Calculated properties

InAg₅Au₆, (001)-cut slab, about 12 Å thick ({110} on the underlying tetragonal axes), with Pd for the outermost Au by HSE06 => density of states within about 0.2 eV of the Fermi energy 0.241 states/eV per atom
BaAgCuSb2 in P4/nmm, (100) surface, 9.4 Å film by TM => density of states within about 0.2 eV of the Fermi energy 0.440 states/eV per atom
AlPd₂, (001)-cut slab, about 15 Å thick, with Pt for the outermost Pd by LDA (VWN) (remark: doubtful) => density of states within about 0.2 eV of the Fermi energy 0.285 states/eV per atom
AgAuMg₂ in Fm3̄m, (110) facet, 11.5 Å film by r2SCAN => density of states within about 0.2 eV of the Fermi energy 0.343 states/eV per atom